1. isolated system of one neutral neon atom and one neutral scandium atom, lowest electronic state found, spin-unrestricted: scalar-relativistic r²SCAN total spin squared ⟨S²⟩ at an interatomic distance of 0.9 Å 0.79, total spin squared ⟨S²⟩ at an interatomic distance of 1 Å 0.77, total spin squared ⟨S²⟩ at an interatomic distance of 1.1 Å 0.77, total spin squared ⟨S²⟩ at an interatomic distance of 1.2 Å 0.77, total spin squared ⟨S²⟩ at an interatomic distance of 1.3 Å 0.77, total spin squared ⟨S²⟩ at an interatomic distance of 1.4 Å 0.78
2. wurtzite AlN with Si on 8.33% of the cation sites and C on 8.33% of the anion sites, stress-free, one quasi-random Al44Si4C4N44 cell, single domain: LDA (remark: the same calculation in r2SCAN+rVV10 missed its lab check) d33 6.0 pm/V, d31 -2.5 pm/V, d15 -2.9 pm/V, film piezoelectric modulus d33,f under substrate clamping, along c 4.56 pm/V
3. hydrogen-passivated silicon (111) surface, reaction SiCl2(g) + H* → SiHCl2* (insertion in a surface bond) at a surface Si atom, 1.15 nm² cell: rev-vdW-DF2//r²SCAN+rVV10 (remark: not checked against measurements) reactant adsorption energy (negative if bound) -0.39 eV, reaction energy ΔE, separated reactants → product -1.65 eV
4. gaseous Ga(NMe2)(OiPr)2: PBE0-D3(BJ) Ga-N bond length (central atom to ligand) 1.799 Å, Ga-O bond length (central atom to ligand) 1.772 Å, q_IAO of the central Ga 1.10 e, net Bader charge on the Ga center 1.79 e